| Formula | Space group | Method | Result |
|---|---|---|---|
| HfTiNbCu | P4mm | DFT-PBEsol | density of states within about 0.2 eV of the Fermi level 1.129 states/eV per atom; mean Fermi velocity 3.294 10⁵ m/s; Drude plasma energy (mean over directions) 5.056 eV; Drude plasma energy (in the basal plane) 5.387 eV; Drude plasma energy (along c) 4.318 eV; resistivity times mean free path, ρλ (mean over directions) 7.733 10⁻¹⁶ Ω m² |
| Ta2CrMn2Re | C2/m | AM05 | density of states within about 0.2 eV of the Fermi level 1.199 states/eV per atom; spin polarisation near the Fermi level 9.67 %; largest spin moment on one atom 1.293 μB |